{"compound": "Cd3Ca", "space_group": "Pm-3m", "system": "(111) facet, 5.3 Å film", "method": "r²SCAN", "remark": "doubtful", "DOS within ~0.2 eV of EF [states/eV per atom]": 0.533}